Simulation summary

CH3CH2OH* → CH2CH2OH* + H* on Ru(0001) already carrying 9.8 × 10¹⁴ O adatoms/cm² (in-plane cell area 1.02 nm²) was studied in optB88-vdW//rev-vdW-DF2 (remark: the same calculation in rev-vdW-DF2 missed its lab check on clean surfaces' barriers; any barrier to entering the layer is left out), where its E_a,app (from the gas-phase reactant) equals -0.18 eV.